Simulation summary

| Compound | Space group | Method | Result |
|---|---|---|---|
| InSnSe3 | P-1, #2 | r2SCAN+rVV10 | average In Bader charge 1.14 e; average Sn Bader charge 1.14 e; average Se Bader charge -0.76 e |
| C28H28N2O8 | P-1, #2 | r2SCAN+rVV10 | average C Bader charge 0.37 e; average H Bader charge 0.05 e; average O Bader charge -1.18 e; average N Bader charge -1.24 e |
| Fr2LiMnO4 | Cmc21, #36 | r2SCAN+U | average Fr Bader charge 0.87 e; average Li Bader charge 0.90 e; average Mn Bader charge 1.94 e; average O Bader charge -1.14 e |
| RbGeTe3 | P-1 | r2SCAN+rVV10 | average Rb Bader charge 0.80 e; average Ge Bader charge 0.43 e; average Te Bader charge -0.41 e |
| ordered K3.5Na0.5ZnO3 | P-1, #2 | r2SCAN meta-GGA | average K Bader charge 0.80 e; average Na Bader charge 0.84 e; average Zn Bader charge 1.02 e; average O Bader charge -1.41 e |
| CrV5O12 | C2, #5 | r2SCAN+U | average Cr Bader charge 1.92 e; average V Bader charge 2.20 e; average O Bader charge -1.08 e |
| YSc2InO | P4/mmm, #123 | r2SCAN meta-GGA | average Y Bader charge 1.39 e; average Sc Bader charge 1.30 e; average In Bader charge -2.37 e; average O Bader charge -1.62 e |
| Ta6VMo5 | Immm, #71 | r2SCAN meta-GGA | average Ta Bader charge 0.47 e; average V Bader charge 0.45 e; average Mo Bader charge -0.65 e |
| Sc5In | Cmmm, #65 | r2SCAN meta-GGA | average In Bader charge -2.38 e |
| Mn5Sn(PO4)6 | P1, #1 | r2SCAN+U | average Mn Bader charge 1.88 e; average Sn Bader charge 2.75 e; average P Bader charge 3.90 e; average O Bader charge -1.48 e |
| Y2Pt4ZnSi3 | P-4m2, #115 | r2SCAN meta-GGA | average Y Bader charge 1.84 e; average Pt Bader charge -1.67 e; average Zn Bader charge 0.37 e; average Si Bader charge 0.87 e |
| La12Ni6Au | Im-3 | r2SCAN meta-GGA | average La Bader charge 0.88 e; average Ni Bader charge -1.34 e; average Au Bader charge -2.03 e |